## Ge, vacancy–F complex (V_Ge–F_i), at the measured lattice, charge -1, spin 1, about Cs symmetry, nucleus: F with 1 Ge at 1.81 Å, part of the defect, 2.73 Å from the atom with the most spin
HSE06 results
remark: the ground state is unsure; probably depends on the cell's size; in a test radical the isotropic part was over 25% off the all-electron value
principal ¹⁹F hyperfine value (smallest in size): 31.8 MHz
principal ¹⁹F hyperfine value (middle in size): 50.2 MHz
principal ¹⁹F hyperfine value (largest in size): 66.5 MHz
core-polarization part of the isotropic ¹⁹F hyperfine coupling: -15.9 MHz